Within r2SCAN, In substituting for Sn (next to 2 Si and 2 Sn) in Sn4Ge3Si9 [Pm] (1 in 8) is found to have a substitution energy of 0.34 eV.

Within r²SCAN+SOC, Sb substituting for Zn in Ag2ZnGeS4 [Pmn21] (1 in 4) (remark: doubtful: it includes the strain energy of another functional's geometry) is found to have a substitution energy of 2.88 eV.

Substitutional phosphorus on the sulfur site (site 3 of 6) in Sb3AsS6 [P2_1/m] (site fraction 1/24) was studied in MS-PBEl (remark: doubtful: it includes the strain energy of another functional's geometry), where its substitution energy equals 0.84 eV.

Within HSE06, substitutional arsenic on the selenium site (site 2 of 3) in Tl2GeSe3 [P-1] (site fraction 1/18) (remark: doubtful: it includes the strain energy of another functional's geometry) is found to have a substitution energy of 2.12 eV.

Within r2SCAN, substitutional indium on the lutetium site in fergusonite LuTaO4 [C2/c] (site fraction 1/4) is found to have a substitution energy of 5.97 eV.

Substitutional gallium on the zinc site in CaZnO2 [P3_121] (site fraction 1/9) was studied in r2SCAN, where its substitution energy equals 0.42 eV.

Within r2SCAN, substitutional silicon on the oxygen site in α-Ti2O3 (site fraction 1/24) is found to have a substitution energy of 9.38 eV.

Substitutional palladium on the cobalt site in CoSi4 [I4/mmm] (site fraction 1/5) was studied in PBEsol, where its substitution energy equals 1.49 eV.

Substitutional strontium on the barium site in BaPd5 [P6/mmm] (site fraction 1/6) was studied in r2SCAN, where its substitution energy equals -0.08 eV.

Substitutional zirconium on the yttrium site (next to 3 Bi, 2 Ga and 10 Y) in Y10Ga3Bi3 [P-62m] (site fraction 1/20) was studied in PBEsol, where its substitution energy equals 0.79 eV.

Substitutional copper on the nickel site in Ni3C [P6_322] (site fraction 1/18) was studied in r²SCAN-L (remark: doubtful: it includes the strain energy of another functional's geometry), where its substitution energy equals 0.48 eV.

Substitutional lead on the barium site (site 2 of 3) in Ba5Hf4S13 [I4/mmm] (site fraction 1/10) was studied in optB88-vdW (remark: doubtful: it includes the strain energy of another functional's geometry), where its substitution energy equals 4.52 eV.

Within MACE-MPA-0+D3(BJ) (machine-learned potential), substitutional phosphorus on the oxygen site (2-fold site) in NaBiHf2O6 [R3] (site fraction 1/18) is found to have a substitution energy of 5.73 eV.

Substitutional gallium on the tin site in HfSnS2Se2 [P-3m1] (site fraction 1/4) was studied in SevenNet-l3i5+D3(BJ) (machine-learned potential), where its substitution energy equals 0.21 eV.

Within optB88-vdW, substitutional lanthanum on the hafnium site in Hf2Cr3Si [P6_3/mmc] (site fraction 1/12) (remark: doubtful: it includes the strain energy of another functional's geometry) is found to have a substitution energy of 2.68 eV.

Substitutional lead on the aluminum site (site 1 of 2) in D022 VAl3 (site fraction 1/27) was studied in LDA (remark: doubtful: it includes the strain energy of another functional's geometry), where its substitution energy equals 2.40 eV.

Within MACE-MPA-0 (machine-learned potential), substitutional chromium on the tellurium site (3-fold site) in beta-As2Te3 (site fraction 1/21) (remark: doubtful: it includes the strain energy of another functional's geometry) is found to have a substitution energy of 1.17 eV.

Within r2SCAN, substitutional strontium on the lanthanum site in BaLaO [P4/nmm] (site fraction 1/8) is found to have a substitution energy of -0.01 eV.

Substitutional platinum on the silver site in MgAg2In [Fm-3m] (site fraction 1/16) was studied in PET-OMat-S (machine-learned potential), where its substitution energy equals -1.16 eV.

Within PET-MAD-S 1.6 (machine-learned potential), substitutional silver on the copper site (next to 2 Cu and 10 Pd) in Pd5Cu3 [Cmmm] (site fraction 1/12) is found to have a substitution energy of 0.32 eV.

Substitutional arsenic on the germanium site (3-fold site) in La3Co2Ge4 [C2/m] (site fraction 1/12) was studied in r2SCAN, where its substitution energy equals -0.82 eV.

Substitutional sulfur on the astatine site in Ca2SbAt [R-3m] (site fraction 1/7) was studied in PET-MAD-S 1.6 (machine-learned potential), where its substitution energy equals -0.07 eV.

Substitutional cadmium on the niobium site in beta-Nb2C (site fraction 1/18) was studied in SCAN+rVV10 (remark: doubtful: it includes the strain energy of another functional's geometry), where its substitution energy equals 3.49 eV.

Within r²SCAN+rVV10, substitutional manganese on the indium site in PdIn [Pm-3m] (site fraction 1/16) (remark: doubtful) is found to have a substitution energy of -0.04 eV.